Simulation summary

Al1 Zn4, film with its surfaces parallel to the (10-11) planes, t_film ≈ 10 Å, surface ∥ parent {733}_cubic, outermost Zn → Li by r²SCAN (remark: doubtful) -> N(E) within ~0.2 eV of E_F 0.355 states/eV per atom